| crystal | case | method | remark | bond dissociation energy at 0 K [eV] |
|---|---|---|---|---|
| gas-phase dissociation PEt → P + C2H5 | - | CCSD(T)//ωB97X-D3(BJ) | not checked against measurements | 2.51 |
| gas-phase dissociation c-C4H7F → C4H7 (SMILES [CH]1CCC1) + F | parent molecule: fluorocyclobutane | r2SCAN-D4//ωB97X-D3(BJ) | not checked against measurements | 4.78 |
| the gas-phase dissociation InMeF(dmp) → InF(dmp) + CH3 | dmp: 3-dimethylaminopropyl | PBE0-D3(BJ)//ωB97X-D3(BJ) | not checked against measurements | 2.66 |
| gas-phase dissociation SiH3Ph → SiH2Ph + H | - | PBE0-D3(BJ)//ωB97X-D3(BJ) | not checked against measurements | 3.62 |
| unimolecular gas-phase decomposition of Ir(NO) to Ir + NO | - | PBE0-D3(BJ)//ωB97X-D3(BJ) | not checked against measurements; includes a large, rough spin-orbit shift | 2.66 |
| gas-phase dissociation RuMeF → RuF + CH3 | - | CCSD(T)//ωB97X-D3(BJ) | not checked against measurements | 2.65 |
| gas-phase GeCl(NH₂)₃ fragmenting into Ge(NH₂)₃ and atomic chlorine | - | r2SCAN-D4//ωB97X-D3(BJ) | not checked against measurements | 4.14 |
| gas-phase dissociation Ti(NH2)(NMe2) → Ti(NMe2) + NH2 | - | r2SCAN-D4//ωB97X-D3(BJ) | not checked against measurements; a structure keeps a stray imaginary mode; a ground state's spin is unsure | 4.01 |